Crystal, Symmetry, Case, Theory, Plasmonic quality −ε1/ε2 at 633 nm
Ta11W3Pt2Se2, "P4mm, #99", "wavelength: 633, thickness: 10", r²SCAN+rVV10, 0.00